First-principles data

Calculations on an isolated neutral Fe–Tl atom pair (lowest-lying state found, measured from the free-atom dissociation limit) with scalar-relativistic MP2 (remark: not checked against measurements; less sure, as one determinant describes the pair poorly) yield an interatomic potential at 0.9 Å of 285.5 eV.
Calculations on an isolated pair of neutral Fe and In atoms (lowest electronic state found, relative to the separate atoms) with scalar-relativistic Hartree-Fock (remark: not checked against measurements) yield an interatomic potential at 2.2 Å of 1.787 eV and an interatomic potential at 2.4 Å of 0.730 eV.
Calculations on an isolated neutral Si–V atom pair (lowest-lying state found, measured from the free-atom dissociation limit) with scalar-relativistic MP2 (remark: not checked against measurements) yield an interatomic potential at 1.6 Å of 3.387 eV, an interatomic potential at 1.8 Å of 0.412 eV and an interatomic potential at 2 Å of -0.732 eV.
With scalar-relativistic ωB97M-V, we obtain for an isolated neutral O–Ca atom pair (lowest-lying state found, measured from the free-atom dissociation limit) (remark: not checked against measurements) an interatomic potential at 0.35 Å of 1031.5 eV, an interatomic potential at 0.4 Å of 752.5 eV, an interatomic potential at 0.45 Å of 565.8 eV, an interatomic potential at 0.5 Å of 427.7 eV, an interatomic potential at 0.6 Å of 238.0 eV and an interatomic potential at 0.7 Å of 130.8 eV.
Calculations on an isolated neutral C–Na atom pair (lowest-lying state found, measured from the free-atom dissociation limit) with scalar-relativistic ωB97M-V (remark: not checked against measurements) yield an interatomic potential at 1.3 Å of 6.345 eV, an interatomic potential at 1.4 Å of 4.272 eV, an interatomic potential at 1.5 Å of 2.258 eV, an interatomic potential at 1.6 Å of 0.729 eV, an interatomic potential at 1.8 Å of -1.055 eV and an interatomic potential at 2 Å of -1.795 eV.
With scalar-relativistic ωB97M-V, we obtain for an isolated pair of neutral B and Tl atoms (lowest electronic state found, relative to the separate atoms) (remark: not checked against measurements) an interatomic potential at 0.5 Å of 675.1 eV, an interatomic potential at 0.6 Å of 389.8 eV and an interatomic potential at 0.7 Å of 228.6 eV.
With scalar-relativistic LDA, we obtain for an isolated pair of neutral Zn and I atoms (lowest electronic state found, relative to the separate atoms) (remark: not checked against measurements) an interatomic potential at 0.3 Å of 9576.6 eV, an interatomic potential at 0.35 Å of 6441.4 eV, an interatomic potential at 0.4 Å of 4536.2 eV, an interatomic potential at 0.45 Å of 3207.6 eV, an interatomic potential at 0.5 Å of 2290.3 eV and an interatomic potential at 0.6 Å of 1259.9 eV.
With scalar-relativistic PBE0, we obtain for an isolated neutral Ag–Lu atom pair (lowest-lying state found, measured from the free-atom dissociation limit) (remark: not checked against measurements) an interatomic potential at 0.4 Å of 7520.3 eV, an interatomic potential at 0.45 Å of 5211.5 eV, an interatomic potential at 0.5 Å of 3657.1 eV, an interatomic potential at 0.6 Å of 1946.2 eV, an interatomic potential at 0.7 Å of 1105.5 eV and an interatomic potential at 0.8 Å of 642.5 eV.
Calculations on an isolated neutral P–Bi atom pair (lowest-lying state found, measured from the free-atom dissociation limit) with scalar-relativistic LDA (remark: not checked against measurements; lacks spin-orbit coupling, which matters here) yield an interatomic potential at 1.6 Å of 8.641 eV, an interatomic potential at 1.8 Å of 0.115 eV, an interatomic potential at 2 Å of -3.446 eV and an interatomic potential at 2.2 Å of -4.524 eV.
Calculations on an isolated pair of neutral V and Pt atoms (lowest electronic state found, relative to the separate atoms) with scalar-relativistic Hartree-Fock (remark: not checked against measurements; lacks spin-orbit coupling, which matters here) yield an interatomic potential at 1.6 Å of 8.847 eV, an interatomic potential at 1.8 Å of 3.508 eV and an interatomic potential at 2 Å of 0.999 eV.
With scalar-relativistic CCSD(T), we obtain for an isolated neutral K–Nb atom pair (lowest-lying state found, measured from the free-atom dissociation limit) (remark: not checked against measurements) an interatomic potential at 0.35 Å of 3859.1 eV, an interatomic potential at 0.4 Å of 2678.6 eV, an interatomic potential at 0.45 Å of 1908.7 eV, an interatomic potential at 0.5 Å of 1405.8 eV, an interatomic potential at 0.6 Å of 820.1 eV and an interatomic potential at 0.7 Å of 505.5 eV.
With scalar-relativistic PBE0, we obtain for an isolated neutral Al–Zr atom pair (lowest-lying state found, measured from the free-atom dissociation limit) (remark: not checked against measurements) an interatomic potential at 0.5 Å of 1051.5 eV, an interatomic potential at 0.6 Å of 586.6 eV, an interatomic potential at 0.7 Å of 353.4 eV, an interatomic potential at 0.8 Å of 229.4 eV, an interatomic potential at 0.9 Å of 155.5 eV and an interatomic potential at 1 Å of 105.7 eV.
Calculations on an isolated neutral C–Re atom pair (lowest-lying state found, measured from the free-atom dissociation limit) with scalar-relativistic CCSD(T) (remark: not checked against measurements) yield an interatomic potential at 0.2 Å of 7127.3 eV, an interatomic potential at 0.25 Å of 4349.7 eV, an interatomic potential at 0.3 Å of 2838.7 eV, an interatomic potential at 0.35 Å of 1914.9 eV, an interatomic potential at 0.4 Å of 1323.6 eV and an interatomic potential at 0.45 Å of 939.2 eV.
With scalar-relativistic Hartree-Fock, we obtain for an isolated neutral Ge–Mo atom pair (lowest-lying state found, measured from the free-atom dissociation limit) (remark: not checked against measurements) an interatomic potential at 0.7 Å of 625.0 eV, an interatomic potential at 0.8 Å of 378.1 eV, an interatomic potential at 0.9 Å of 240.5 eV, an interatomic potential at 1 Å of 156.9 eV, an interatomic potential at 1.1 Å of 103.7 eV and an interatomic potential at 1.2 Å of 68.87 eV.
With scalar-relativistic r2SCAN, we obtain for an isolated neutral Cl–Hf atom pair (lowest-lying state found, measured from the free-atom dissociation limit) (remark: not checked against measurements; lacks spin-orbit coupling, which matters here) an interatomic potential at 1 Å of 128.9 eV, an interatomic potential at 1.1 Å of 83.28 eV, an interatomic potential at 1.2 Å of 54.38 eV, an interatomic potential at 1.3 Å of 34.38 eV, an interatomic potential at 1.4 Å of 21.03 eV and an interatomic potential at 1.5 Å of 11.97 eV.
With scalar-relativistic PBE0, we obtain for an isolated neutral In–Pb atom pair (lowest-lying state found, measured from the free-atom dissociation limit) (remark: not checked against measurements) an interatomic potential at 0.4 Å of 8745.2 eV, an interatomic potential at 0.45 Å of 6127.7 eV, an interatomic potential at 0.5 Å of 4446.9 eV, an interatomic potential at 0.6 Å of 2508.8 eV, an interatomic potential at 0.7 Å of 1457.4 eV and an interatomic potential at 0.8 Å of 873.0 eV.
With scalar-relativistic LDA, we obtain for an isolated neutral Cl–Mo atom pair (lowest-lying state found, measured from the free-atom dissociation limit) (remark: not checked against measurements) an interatomic potential at 1.2 Å of 44.59 eV, an interatomic potential at 1.3 Å of 27.39 eV, an interatomic potential at 1.4 Å of 16.32 eV, an interatomic potential at 1.5 Å of 8.872 eV, an interatomic potential at 1.6 Å of 3.943 eV and an interatomic potential at 1.8 Å of -1.748 eV.
With scalar-relativistic MP2, we obtain for an isolated neutral Co–Sr atom pair (lowest-lying state found, measured from the free-atom dissociation limit) (remark: not checked against measurements; far from CCSD(T), as second order isn't enough) an interatomic potential at 1.2 Å of 34.40 eV, an interatomic potential at 1.3 Å of 18.72 eV, an interatomic potential at 1.4 Å of 8.916 eV and an interatomic potential at 1.5 Å of 3.958 eV.
Calculations on an isolated neutral Cr–Xe atom pair (lowest-lying state found, measured from the free-atom dissociation limit) with scalar-relativistic r2SCAN (remark: not checked against measurements) yield an interatomic potential at 0.7 Å of 652.8 eV, an interatomic potential at 0.8 Å of 410.7 eV, an interatomic potential at 0.9 Å of 269.0 eV, an interatomic potential at 1 Å of 177.8 eV, an interatomic potential at 1.1 Å of 117.2 eV and an interatomic potential at 1.2 Å of 79.26 eV.
Calculations on an isolated pair of neutral K and Sc atoms (lowest electronic state found, relative to the separate atoms) with scalar-relativistic r2SCAN (remark: not checked against measurements) yield an interatomic potential at 0.5 Å of 876.6 eV, an interatomic potential at 0.6 Å of 529.9 eV, an interatomic potential at 0.7 Å of 331.6 eV, an interatomic potential at 0.8 Å of 204.3 eV, an interatomic potential at 0.9 Å of 129.2 eV and an interatomic potential at 1 Å of 87.70 eV.
Calculations on an isolated neutral Cu–Sb atom pair (lowest-lying state found, measured from the free-atom dissociation limit) with scalar-relativistic CCSD(T) (remark: not checked against measurements) yield an interatomic potential at 1.3 Å of 39.23 eV, an interatomic potential at 1.4 Å of 24.38 eV, an interatomic potential at 1.5 Å of 14.89 eV, an interatomic potential at 1.6 Å of 8.743 eV, an interatomic potential at 1.8 Å of 2.130 eV and an interatomic potential at 2 Å of -0.602 eV.
Calculations on an isolated pair of neutral Mg and Br atoms (lowest electronic state found, relative to the separate atoms) with scalar-relativistic ωB97M-V (remark: not checked against measurements) yield an interatomic potential at 2 Å of -1.602 eV and an interatomic potential at 2.2 Å of -2.437 eV.
With scalar-relativistic PBE0, we obtain for an isolated neutral Ti–Cd atom pair (lowest-lying state found, measured from the free-atom dissociation limit) (remark: not checked against measurements) an interatomic potential at 2.2 Å of 1.124 eV, an interatomic potential at 2.4 Å of 0.254 eV and an interatomic potential at 2.6 Å of -0.133 eV.
Calculations on an isolated neutral S–V atom pair (lowest-lying state found, measured from the free-atom dissociation limit) with scalar-relativistic PBE0 (remark: not checked against measurements) yield an interatomic potential at 0.2 Å of 7152.1 eV, an interatomic potential at 0.25 Å of 4592.5 eV, an interatomic potential at 0.3 Å of 3041.7 eV, an interatomic potential at 0.35 Å of 2068.1 eV, an interatomic potential at 0.4 Å of 1458.5 eV and an interatomic potential at 0.45 Å of 1063.0 eV.
Calculations on an isolated neutral Mo–Tl atom pair (lowest-lying state found, measured from the free-atom dissociation limit) with scalar-relativistic CCSD(T) (remark: not checked against measurements) yield an interatomic potential at 1 Å of 284.4 eV.
With scalar-relativistic CCSD(T), we obtain for an isolated neutral I–W atom pair (lowest-lying state found, measured from the free-atom dissociation limit) (remark: not checked against measurements; lacks spin-orbit coupling, which matters here) an interatomic potential at 2 Å of 1.956 eV, an interatomic potential at 2.2 Å of -1.457 eV and an interatomic potential at 2.4 Å of -2.779 eV.
Calculations on an isolated pair of neutral Sc and Pt atoms (lowest electronic state found, relative to the separate atoms) with scalar-relativistic PBE0 (remark: not checked against measurements) yield an interatomic potential at 0.3 Å of 9245.9 eV, an interatomic potential at 0.35 Å of 6196.1 eV, an interatomic potential at 0.4 Å of 4254.1 eV, an interatomic potential at 0.45 Å of 2992.1 eV, an interatomic potential at 0.5 Å of 2160.9 eV and an interatomic potential at 0.6 Å of 1200.4 eV.
Calculations on an isolated neutral Xe–La atom pair (lowest-lying state found, measured from the free-atom dissociation limit) with scalar-relativistic PBE0 (remark: not checked against measurements) yield an interatomic potential at 3.75 Å of 0.015 eV.
With scalar-relativistic PBE0, we obtain for an isolated neutral W–Pb atom pair (lowest-lying state found, measured from the free-atom dissociation limit) (remark: not checked against measurements; lacks spin-orbit coupling, which matters here) an interatomic potential at 2 Å of 3.533 eV, an interatomic potential at 2.2 Å of 0.265 eV, an interatomic potential at 2.4 Å of -1.342 eV and an interatomic potential at 2.6 Å of -1.860 eV.
Calculations on an isolated neutral Sr–Te atom pair (lowest-lying state found, measured from the free-atom dissociation limit) with scalar-relativistic PBE0 (remark: not checked against measurements) yield an interatomic potential at 1.3 Å of 81.89 eV, an interatomic potential at 1.4 Å of 57.07 eV, an interatomic potential at 1.5 Å of 39.73 eV, an interatomic potential at 1.6 Å of 27.71 eV, an interatomic potential at 1.8 Å of 13.05 eV and an interatomic potential at 2 Å of 4.890 eV.
Calculations on an isolated neutral Ni–Br atom pair (lowest-lying state found, measured from the free-atom dissociation limit) with scalar-relativistic r2SCAN (remark: not checked against measurements) yield an interatomic potential at 0.6 Å of 867.3 eV, an interatomic potential at 0.7 Å of 504.7 eV, an interatomic potential at 0.8 Å of 290.9 eV, an interatomic potential at 0.9 Å of 167.1 eV, an interatomic potential at 1 Å of 99.05 eV and an interatomic potential at 1.1 Å of 60.21 eV.
With scalar-relativistic PBE0, we obtain for an isolated neutral Be–Se atom pair (lowest-lying state found, measured from the free-atom dissociation limit) (remark: not checked against measurements) an interatomic potential at 0.8 Å of 68.09 eV, an interatomic potential at 0.9 Å of 44.58 eV, an interatomic potential at 1 Å of 29.20 eV, an interatomic potential at 1.1 Å of 18.40 eV, an interatomic potential at 1.2 Å of 10.71 eV and an interatomic potential at 1.3 Å of 5.362 eV.